Task: estimate the ωB97M-V//r2SCAN+rVV10 result for the reaction Mn* + 2 Cl* + 2 CH3OH(g) → Mn vacancy + Mn(OCH3)2(g) + 2 HCl(g) at a top Mn atom (originally bonded to 5 Cl) on MnCl2(10-14) (1.58 nm² cell) (remark: r2SCAN+rVV10 missed its lab check on which materials etch).
Answer: ΔE_overall per atom removed 5.01 eV

Task: estimate the HSE06-D3(BJ)//r2SCAN+rVV10 result for the reaction Zr* + 4 F* + 3 HCOOH(g) → ZrF(HCOO)3(g) + 3 HF(g) at the added Zr atom (originally bonded to 6 F) on β-ZrF4(100) with one added ZrF4 unit (1.54 nm² cell) (remark: r2SCAN+rVV10 missed its lab check on which materials etch).
Answer: ΔE_overall per atom removed 2.24 eV

Task: estimate the rev-vdW-DF2//r2SCAN+rVV10 result for the reaction Al* + 3 F* + 2 CF3COOH(g) → Al vacancy + AlF(CF3COO)2(g) + 2 HF(g) at a top Al atom (originally bonded to 3 F and 3 O) on fluorinated α-Al2O3 (0001) surface with an F coverage of 10.2 nm⁻² (in a rebuilt form of the surface, 1.37 nm² cell) (remark: r2SCAN+rVV10 missed its lab check on which materials etch; the surface has many rebuilt forms, and lower ones may exist).
Answer: ΔE_overall per atom removed 4.13 eV

Q: What does ωB97M-V//r2SCAN+rVV10 give for the reaction Zr* + 4 F* + 4 Hacac(g) → Zr vacancy + Zr(acac)4(g) + 4 HF(g) at a top Zr atom (originally bonded to 6 F) on amorphous ZrF4 (1.39 nm² cell) (remark: r2SCAN+rVV10 missed its lab check on which materials etch; one site of one small amorphous model)?
A: The ΔE_overall per atom removed is 2.71 eV.

Task: estimate the rev-vdW-DF2//r2SCAN+rVV10 result for the reaction La* + 3 Cl* + N2H4(g) → La vacancy + LaCl3(N2H4)(g) at a top La atom (originally bonded to 8 Cl) on LaCl3 surface with (10-10) orientation (1.96 nm² cell) (remark: not checked against measurements).
Answer: ΔE_overall per atom removed 3.25 eV

Q: What does RPBE//r2SCAN+rVV10 give for the reaction Hf* + 4 F* + HNMe2(g) → Hf vacancy + HfF3(NMe2)(g) + HF(g) at a top Hf atom (originally bonded to 6 F) on amorphous HfOF2 (1.39 nm² cell) (remark: r2SCAN+rVV10 missed its lab check on which materials etch; one site of one small amorphous model)?
A: The ΔE_overall per atom removed is 1.94 eV.

Q: What does r2SCAN+rVV10 give for the etch reaction PdCl2(s) + 2 NMe3(g) → PdCl2(NMe3)2(g) of bulk PdCl2 in Pnnm?
A: The ΔE_overall per atom removed is -0.75 eV.

Task: estimate the r2SCAN+rVV10 result for the reaction Ca* + 2 F* + CO(g) → Ca vacancy + CaF2(CO)(g) at a top Ca atom (originally bonded to 7 F) on CaF2 surface with (111) orientation (1.52 nm² cell) (remark: not checked against measurements).
Answer: ΔE_overall per atom removed 6.16 eV

Q: What does HSE06-D3(BJ)//r2SCAN+rVV10 give for the reaction Ti* + 4 F* + 3 H2(g) → Ti vacancy + TiH3F(g) + 3 HF(g) at a top Ti atom (originally bonded to 4 O and 2 F) on anatase TiO2(101) fluorinated to 10.3 F per nm² (1.16 nm² cell) (remark: r2SCAN+rVV10 missed its lab check on which materials etch)?
A: The ΔE_overall per atom removed is 9.71 eV.

Q: What does r2SCAN+rVV10 give for the reaction Ga* + 3 F* + 2 Ga(NMe2)3(g) → Ga vacancy + 3 GaF(NMe2)2(g) at a top Ga atom (originally bonded to 6 F) on GaF3(01-12) (6-fold coordinated site) (2.01 nm² cell) (remark: this method missed its lab check on which materials etch)?
A: The ΔE_overall per atom removed is 3.97 eV.

Task: estimate the ωB97M-V//r2SCAN+rVV10 result for the etch reaction LaF3(s) + 2 PEt3(g) → LaF3(PEt3)2(g) of LaF3(s) in P-3c1 (remark: only r2SCAN+rVV10 has a lab check's verdict).
Answer: ΔE_overall per atom removed 2.98 eV

Task: estimate the r2SCAN+rVV10 result for the reaction Hf* + 4 F* + 4 SiCl4(g) → Hf vacancy + HfCl4(g) + 4 SiFCl3(g) at a top Hf atom (originally bonded to 6 F; already out on the surface, 6.3 Å from its lattice site) on fluorinated m-HfO2(-111), F areal density 18.3 × 10¹⁴ cm⁻² (in a rebuilt form of the surface, 1.31 nm² cell) (remark: this method missed its lab check on which materials etch; the surface has many rebuilt forms, and lower ones may exist; the surface is metastable, as it has a lower form).
Answer: ΔE_overall per atom removed 1.18 eV

Q: What does rev-vdW-DF2//r2SCAN+rVV10 give for the reaction Cu* + 2 Cl* + CH3SH(g) → Cu vacancy + CuCl(SCH3)(g) + HCl(g) at a top Cu atom (originally bonded to 4 Cl) on CuCl2 surface with (001) orientation (1.67 nm² cell) (remark: r2SCAN+rVV10 missed its lab check on which materials etch; a lower magnetic state may exist; its electronic state is in doubt)?
A: The ΔE_overall per atom removed is 2.52 eV.

Q: What does rev-vdW-DF2//r2SCAN+rVV10 give for the reaction Co* + 2 Cl* + HCOOH(g) → CoCl(HCOO)(g) + HCl(g) at the added Co atom (originally bonded to 4 Cl) on CoCl2(10-14) surface with one added formula unit of CoCl2 (1.49 nm² cell) (remark: r2SCAN+rVV10 missed its lab check on which materials etch; its electronic state is in doubt)?
A: The ΔE_overall per atom removed is 1.60 eV.

Q: What does rev-vdW-DF2//r2SCAN+rVV10 give for the reaction Fe* + 3 F* + 3 Al(CH3)3(g) → Fe vacancy + Fe(CH3)3(g) + 3 AlF(CH3)2(g) at a top Fe atom (originally bonded to 5 F) on FeF3(01-12) at its fivefold site (1.33 nm² cell) (remark: r2SCAN+rVV10 missed its lab check on which materials etch)?
A: The ΔE_overall per atom removed is 1.68 eV.

Task: estimate the HSE06-D3(BJ)//r2SCAN+rVV10 result for the reaction Sr* + 2 F* + PMe3(g) → Sr vacancy + SrF2(PMe3)(g) at a top Sr atom (originally bonded to 7 F) on SrF2 surface with (111) orientation (1.29 nm² cell) (remark: not checked against measurements).
Answer: ΔE_overall per atom removed 5.86 eV

Task: estimate the RPBE//r2SCAN+rVV10 result for the reaction Cr* + 3 F* + 2 Hacac(g) → Cr vacancy + CrF(acac)2(g) + 2 HF(g) at a top Cr atom (originally bonded to 5 F) on CrF3(01-12) at its fivefold site (1.27 nm² cell) (remark: r2SCAN+rVV10 missed its lab check on which materials etch; includes a rearrangement of the surface).
Answer: ΔE_overall per atom removed 2.41 eV

Q: What does r2SCAN+rVV10 give for the reaction Mg* + 2 F* + PEt3(g) → Mg vacancy + MgF2(PEt3)(g) at a top Mg atom (originally bonded to 5 F) on MgF2(110) (1.58 nm² cell) (remark: not checked against measurements)?
A: The ΔE_overall per atom removed is 4.97 eV.

Q: What does r2SCAN+rVV10 give for the reaction Al* + 3 F* + 3 iPrOH(g) → Al vacancy + Al(OiPr)3(g) + 3 HF(g) at a top Al atom (originally bonded to 6 F) on alpha-AlF3 (01-12), 6-fold coordinated site (1.92 nm² cell) (remark: this method missed its lab check on which materials etch)?
A: The ΔE_overall per atom removed is 7.25 eV.

Task: estimate the RPBE//r2SCAN+rVV10 result for the etch reaction ScF3(s) + 2 Htfac(g) → ScF(tfac)2(g) + 2 HF(g) (tfac = trifluoroacetylacetonate) of ScF3(s) in Pm-3m (remark: only r2SCAN+rVV10 has a lab check's verdict).
Answer: ΔE_overall per atom removed 1.83 eV

Q: What does RPBE//r2SCAN+rVV10 give for the reaction Cu* + Cl* + 2 PMe3(g) → Cu vacancy + CuCl(PMe3)2(g) at a top Cu atom (originally bonded to 3 Cl) on CuCl(110) (1.60 nm² cell) (remark: not checked against measurements; the whole slab distorted, so it may not be the real surface)?
A: The ΔE_overall per atom removed is -0.94 eV.

Task: estimate the r2SCAN+rVV10 result for the reaction Fe* + 2 Cl* + 2 HI(g) → Fe vacancy + FeI2(g) + 2 HCl(g) at a top Fe atom (originally bonded to 5 Cl) on FeCl2 surface with (10-14) orientation (1.50 nm² cell) (remark: this method missed its lab check on which materials etch; includes a rearrangement of the surface; the vacancy's form may be peculiar to r2SCAN+rVV10).
Answer: ΔE_overall per atom removed 2.21 eV

Task: estimate the r2SCAN+rVV10 result for the etch reaction CuO(s) + 2 HCl(g) + PMe3(g) → CuCl2(PMe3)(g) + H2O(g) of CuO(s) in P21/c (remark: r2SCAN+rVV10 distorts this crystal's cell).
Answer: ΔE_overall per atom removed -1.31 eV

Task: estimate the rev-vdW-DF2//r2SCAN+rVV10 result for the reaction Ga* + 3 F* + en(g) → Ga vacancy + GaF3(en)(g) (en = ethylenediamine) at a top Ga atom (originally bonded to 3 F and 2 O) on fluorinated β-Ga2O3 (010) surface with an F coverage of 11.6 nm⁻² (1.37 nm² cell) (remark: not checked against measurements; the surface is metastable, as it has a lower form).
Answer: ΔE_overall per atom removed 2.08 eV